First-principles data

| formula | space group | theory | result |
|---|---|---|---|
| magnesium molybdenum nitride (Mg3MoN4) | Pmn2_1, no. 31 | DFT-r2SCAN | nearest neighbours (Mo–N) 1.84 Å; nearest neighbours (Mg–N) 2.06 Å |
| copper tantalum sulfide (CuTa4S8) | P-1, no. 2 | r2SCAN+rVV10 | nearest neighbours (Cu–S) 2.18 Å; nearest neighbours (Ta–S) 2.44 Å |
| thallium silver oxide (TlAgO2) | R-3m, no. 166 | DFT-r2SCAN | nearest neighbours (Ag–O) 2.07 Å; nearest neighbours (Tl–O) 2.28 Å |
| ruthenium phosphide (Ru2P) | Pnma, no. 62 | DFT-r2SCAN | nearest neighbours (Ru–P) 2.26 Å |
| Sn2TeSe6 | C2/m, no. 12 | r2SCAN+rVV10 | nearest neighbours (Sn–Se) 2.71 Å; nearest neighbours (Te–Se) 2.80 Å |
| CaCo intermetallic | R-3m, no. 166 | r2SCAN+rVV10 | nearest neighbours (Co–Co) 2.23 Å; nearest neighbours (Ca–Co) 3.01 Å |
| magnesium cadmium telluride (MgCd3Te4) | I-42m, no. 121 | r2SCAN+rVV10 | nearest neighbours (Mg–Te) 2.78 Å; nearest neighbours (Cd–Te) 2.82 Å |
| ottemannite Sn2S3 | - | r2SCAN+rVV10 | nearest neighbours (Sn–S) 2.51 Å |
| yttrium gold telluride (Y7Au2Te2) | Imm2, no. 44 | DFT-r2SCAN | nearest neighbours (Y–Au) 2.93 Å; nearest neighbours (Y–Te) 3.14 Å |
| strontium calcium nitride (SrCaN) | R3m, no. 160 | r2SCAN+rVV10 | nearest neighbours (Ca–N) 2.45 Å; nearest neighbours (Sr–N) 2.56 Å |
| mercury cadmium telluride (HgCdTe2) | P3m1, no. 156 | r2SCAN+rVV10 | nearest neighbours (Cd–Te) 2.82 Å; nearest neighbours (Hg–Te) 2.83 Å |
| hafnium vanadium iron carbide (Hf2V4Fe3C3) | C2/c, no. 15 | DFT-r2SCAN | nearest neighbours (V–C) 1.99 Å; nearest neighbours (Hf–C) 2.30 Å; nearest neighbours (Fe–Fe) 2.56 Å |
| Al4BaSb2O12 | I4/m, no. 87 | DFT-r2SCAN | nearest neighbours (Al–O) 1.86 Å; nearest neighbours (Sb–O) 1.95 Å; nearest neighbours (Ba–O) 2.73 Å |
| sodium zirconium selenide (Na2ZrSe3) | C2/m, no. 12 | DFT-r2SCAN | nearest neighbours (Zr–Se) 2.70 Å; nearest neighbours (Na–Se) 2.86 Å |
| samarium manganese silicide (SmMnSi2) | Cmcm, no. 63 | DFT-r2SCAN | nearest neighbours (Si–Si) 2.35 Å; nearest neighbours (Mn–Si) 2.43 Å; nearest neighbours (Sm–Si) 3.09 Å |
| stannite InZn2CuSe4 | - | DFT-r2SCAN | nearest neighbours (Cu–Se) 2.41 Å; nearest neighbours (Zn–Se) 2.47 Å; nearest neighbours (In–Se) 2.60 Å |